DFT results

Crystal	System	Functional	Result
aqueous species Ce(C2H7O7P2)(H2O)7³⁺	tricapped trigonal prismatic, singlet, ligand bound by 2 phosphoryl O, protonated at alcohol O and phosphoryl O ×3; ligand, in any protonation state: 1-hydroxyethane-1,1-diphosphonate	ωB97M-V/SMD//B3LYP-D4 with no outer waters	intrinsic atomic orbital charge on Ce 1.46 e; intrinsic atomic orbital charge on the 1-hydroxyethane-1,1-diphosphonate ligand 0.00 e; mean intrinsic atomic orbital charge per water ligand 0.22 e; intrinsic atomic orbital charge on the most positive H 0.458 e
[Ce(C2H3O2)(OH)(H2O)6]²⁺(aq)	tricapped trigonal prismatic, singlet, ligand bound by 2 carboxyl O; ligand, in any protonation state: acetate	ωB97M-V/SMD//B3LYP-D4 with no outer waters	intrinsic atomic orbital charge on Ce 1.40 e; intrinsic atomic orbital charge on the acetate ligand -0.42 e; mean intrinsic atomic orbital charge per water ligand 0.20 e; intrinsic atomic orbital charge on the hydroxide ligand -0.18 e; intrinsic atomic orbital charge on the most positive H 0.434 e